An I atom (bonded to 3 Ru of the surface) of reacted HI (split into I (on Ru) and H (on Ru)) on adsorbate-free Ru (0001) facet (θ = 0.99 nm⁻²) was studied in PBEsol ΔSCF on r2SCAN+rVV10 geometries (remark: its lab check passed, but had no case like this; other products may be lower), where its I 3d5/2 core-level binding energy relative to EF (calibrated against one experimental peak) equals 619.98 eV. Within PBEsol ΔSCF on r2SCAN+rVV10 geometries, an I atom (in H2ISi; bonded to Si) of the adsorbed product of the step N-H* + SiH2I2 → N-SiH2I* + HI on β-Si3N4(0001) with 6.0 NH2 and 6.0 NH per nm² (coverage 0.67 per nm²) (remark: its lab check passed, but had no case like this; the product may have lower forms) is found to have an I 3d5/2 BE (vs. E_vac of the adsorbate-free surface, one-point calibration to experiment) of 624.47 eV. An I atom (bonded to Hf, and to Al and 2 Ru of the surface; one of 2 alike) of intact adsorbed HfI4 on bare RuAl(110) (coverage 1.00 per nm²) was studied in PBEsol ΔSCF on r2SCAN+rVV10 geometries (remark: its lab check passed, but had no case like this; partly dissociated, with a bond stretched by over 18%), where its I 3d5/2 core-level binding energy relative to EF (calibrated against one experimental peak) equals 619.94 eV. An I atom (bonded to 3 Mo of the surface; one of 2 alike) of reacted SiH2I2 (split into SiH2 (on O) and 2 × I (on Mo)) on (110) surface of molybdenum with a 2×1 superstructure of oxygen in threefold hollows at half-monolayer coverage (θ = 0.89 nm⁻²) was studied in r2SCAN ΔSCF on r2SCAN+rVV10 geometries (remark: its lab check passed, but had no case like this; other products may be lower), where its I 3d5/2 core-level binding energy relative to EF (calibrated against one experimental peak) equals 619.57 eV. Within PBEsol ΔSCF on r2SCAN+rVV10 geometries, an I atom (bonded to 2 Ni and Al of the surface) of reacted HI (split into I (on Al and Ni) and H (on Ni)) on pristine NiAl (110) facet (θ = 1.08 nm⁻²) (remark: its lab check passed, but had no case like this; other products may be lower) is found to have an I 3d5/2 core-level binding energy relative to EF (calibrated against one experimental peak) of 619.90 eV. An I atom (bonded to Ti; accepting 2 H bonds from O; one of 4 alike) of intact adsorbed TiI4 on surface-hydroxylated (0001) α-Al₂O₃ (areal density of bridging OH = 15.3 nm⁻²) (θ = 0.73 nm⁻²) was studied in PBEsol ΔSCF on r2SCAN+rVV10 geometries (remark: its lab check passed, but had no case like this), where its I 3d5/2 BE (vs. E_vac of the adsorbate-free surface, one-point calibration to experiment) equals 622.93 eV. Within PBEsol ΔSCF on r2SCAN+rVV10 geometries, an I atom (bonded to 3 Cu of the surface; one of 2 alike) of intact adsorbed SiH2I2 on adsorbate-free Cu (111) facet (θ = 1.14 nm⁻²) (remark: its lab check passed, but had no case like this; partly dissociated, with a bond stretched by over 18%; at best metastable, as a reacted form is lower) is found to have an I 3d5/2 core-level binding energy relative to EF (calibrated against one experimental peak) of 619.70 eV. Within PBEsol ΔSCF on r2SCAN+rVV10 geometries, an I atom (bonded to 3 Ir of the surface; one of 2 alike) of reacted TiI4 (split into I2Ti (on Ir) and 2 × I (on Ir)) on adsorbate-free Ir (111) facet (θ = 0.98 nm⁻²) (remark: its lab check passed, but had no case like this; other products may be lower) is found to have an I 3d5/2 core-level binding energy relative to EF (calibrated against one experimental peak) of 619.83 eV.